DFT results

W₂Mo (space group Cmcm), (001) surface, 8.9 Å thick film | DFT-r2SCAN | surface energy 3.4 J/m²
C14 Laves phase UNi₂, (101̄0) surface, 12.6 Å thick film | DFT-PBEsol | surface energy 2.2 J/m²
Co2NiAg (space group P4mm), (110) surface, 3.7 Å film | GAM (remark: doubtful: it includes the strain energy of another functional's geometry) | surface energy 1.6 J/m²
Na₂TaVSe₄ (space group P6̄m2), (112̄0) surface, 6.9 Å thick film | DFT-r2SCAN | surface energy 0.8 J/m²
InGa₃P₃As (space group R3m), (112̄0) surface, 7.9 Å thick film | DFT-r2SCAN | surface energy 0.7 J/m²
PdNiZnIn (space group F4̄3m), (110) surface, 4.3 Å thick film | GAM | surface energy 1.0 J/m²
Pt₂NiSi₄ (space group R3̄m), (112̄0) surface, 3.8 Å thick film | DFT-r2SCAN | surface energy 1.3 J/m²
YAu₂In (space group P6₃/mmc), (112̄0) surface, 9.4 Å thick film | DFT (LDA) (remark: doubtful: it includes the strain energy of another functional's geometry) | surface energy 1.4 J/m²
YbZnSn (space group P6₃mc), (101̄0) surface, 8.0 Å thick film | SOGGA (remark: doubtful: it includes the strain energy of another functional's geometry) | surface energy 1.4 J/m²
MnFe₃Co (space group Cm), (010) surface, 3.9 Å thick film | MEAM (force field) | surface energy 2.1 J/m²
TiPo (space group P63/mmc), (10-10) surface, 12.9 Å film | DFT-r2SCAN | surface energy -0.1 J/m²
Ba₂PtAuAl₄ (space group Amm2), (010) surface, 4.3 Å thick film | PET-OMAD-S (machine-learned potential) | surface energy 1.0 J/m²
YPdAuIn (space group F4̄3m), (110) surface, 9.6 Å thick film | DFT-r2SCAN | surface energy 1.0 J/m²
CaYSeS (space group R3m), (112̄0) surface, 7.9 Å thick film | r²SCAN+rVV10 | surface energy 1.2 J/m²
PdIn (space group P2₁3), (001) surface, 10.4 Å thick film | DFT-r2SCAN | surface energy 1.0 J/m²
RbAuBr4 (space group P21/c), (001) surface, 17.5 Å film | DFT-r2SCAN | surface energy 0.1 J/m²